## interstitial F at the Σ11 (113)[1-10] symmetric tilt grain boundary in L12 Al3Sc, one solute atom per 1.11 nm²
DFT (PBEsol) results
remark: not checked against measurements
segregation energy from an interstitial site in bulk Al3Sc (negative if bound) (most stable site): -1.17 eV